Simulation summary

r2SCAN+rVV10//rev-vdW-DF2 run on reaction Mo((CH3)3CN)2(N(CH3)2)2(g) + 2 SiH4(g) → MoSi2(s) + (CH3)3CNH2(g) + CH3C(CH2)CH3(g) + 2 CH3NCH2(g) + 9/2 H2(g) + 1/2 N2(g) (remark: this method missed its lab check, putting depositions too far uphill) finished: electronic energy change of the reaction, ΔE = 0.77 eV, Gibbs free energy of reaction at 200 °C and 1 bar partial pressure of each gas = -3.49 eV, Gibbs free energy of reaction at 300 °C and 1 bar partial pressure of each gas = -4.28 eV, Gibbs free energy of reaction at 400 °C and 1 bar partial pressure of each gas = -5.08 eV
r2SCAN meta-GGA run on amorphous oxide with a metal composition of In:Ga:Zn = 5:1:6, H on metal at an O vacancy holding two H (charge +2) (remark: such values missed their lab check, which had only other elements; a learned potential made the glass; some sites include a lasting rearrangement of the glass) finished: ²H nuclear quadrupole coupling constant C_Q (mean absolute value, 7 sites) = 0.062 MHz, smallest ²H NMR quadrupolar coupling magnitude C_Q in a set of 7 sites = 0.040 MHz, highest absolute value of C_Q(²H) across 7 sites = 0.085 MHz, 1σ spread in the magnitude of C_Q(²H) across 7 sites = 0.014 MHz
r2SCAN+rVV10 run on otherwise H-covered Si(001)-2×1, reaction B(C2H5)2* → BH(C2H5)* + C2H4(g) (β-hydride elimination; the group's β H atom goes to the B atom that bore the alkyl) at the two atoms of one dimer (Si-B(C2H5)2 and Si-H), 2.36 nm² cell (remark: not checked against measurements) finished: reaction energy to the separated products = 1.71 eV
rev-vdW-DF2 run on OH adsorbed on bare WC(0001), ending in W, coverage 1.14 per nm², intact (remark: the same calculation in r2SCAN+rVV10 missed its lab check; at best metastable, as a reacted form is lower in r2SCAN+rVV10) finished: electronic adsorption energy ΔE_ads, exothermic negative = -4.82 eV